Formula	Case	Theory	Remark	Result
Al(NMe2)3 adsorbed on amorphous SiO2 with 4.1 OH per nm²	coverage 0.69 per nm², intact	r2SCAN+rVV10	one small patch, and a learned potential made the glass; the surface is metastable, as it has a lower form; at best metastable, as a reacted form is lower in r2SCAN+rVV10	shortest N_ads–Si_surf bond distance 2.07 Å; shortest Al_ads–O_surf bond distance 1.87 Å; d_min(H···N) for O-H···N hydrogen bonds donated by the surface 1.54 Å; largest change in aluminum-nitrogen bond length on adsorption 0.136 Å; largest change in carbon-nitrogen bond length on adsorption 0.032 Å; largest change in carbon-hydrogen bond length on adsorption -0.014 Å
gallium-doped Hf₀.₅Zr₀.₅O₂ in the polar Pca2_1 phase, Ga on 6.25% of cation sites with compensating V_O on 1.56% of O sites	zero stress, single Hf₁₅Zr₁₅Ga₂O₆₃ SQS cell, homogeneous polarization switching with polar and spacer layers interchanged	r2SCAN+rVV10	not checked against measurements	polarization switching barrier 43.3 meV per formula unit; relative energy of the reversed state (initial state = 0, dopants not redistributed) 21.9 meV per formula unit; spontaneous polarization Ps (half the switched charge along c) 45.0 μC cm⁻²